crystal & symmetry & case & experiment & method & remark & result \\
\hline
VCrP$_{2}$Se$_{8}$ & C2 & ultrathin sheet, 1 layer thick & - & HSE06 & doubtful: this k-mesh is coarse for a metal & valence band maximum below the vacuum level 5.89 eV \\
Hf$_{3}$ZrO$_{8}$ & Amm2 & neutral zirconium-on-hafnium antisite defect (ZrHf) (site 2 of 2), supercell size: 24 atoms, reference: pure elements & - & PBE & doubtful & energy of formation 0.23 eV \\
molybdenum disulfide & - & rhenium on the molybdenum site (ReMo) in a sheet, dopant: Re, 14.3% & - & TPSS & - & work function φ 4.01 eV \\
NiAs-type molybdenum mononitride & P6$_{3}$/mmc & - & MoN (phase not stated): formation enthalpy = -70 kJ/mol & PBE & doubtful: it includes the strain energy of another functional's geometry & ΔH$_{f}$ -0.32 eV/atom \\